Calculated properties

Q: What does r²SCAN give for the (001) surface of SrNi2P4 [Fddd] (no spin)?
A: The work function is 3.16 eV.

Q: What does r²SCAN give for the (010) surface of MgPdAu4 [C2/m]?
A: The work function is 4.94 eV.

Q: What does r²SCAN give for the (2-1-12) surface of Cu8In [P-31m]?
A: The work function is 4.56 eV.

Task: estimate the r²SCAN result for the (111) face of CsCl-type PdAl.
Answer: work function 4.53 eV

Q: What does r²SCAN+rVV10 give for the (100) face of MgNiIn4 [I4/mcm, tetragonal] (NSP calculation)?
A: The work function is 4.03 eV.

Task: estimate the r²SCAN result for the (10-11) face of DyZn5 [P6/mmm, hexagonal].
Answer: work function 4.31 eV

Q: What does r²SCAN+rVV10 give for the (012) face of ScPt2In2 [Pmmn, orthorhombic]?
A: The work function is 4.05 eV.

Task: estimate the r²SCAN result for the (10-10) surface of Hf3Zr9O4 [R32].
Answer: work function 3.13 eV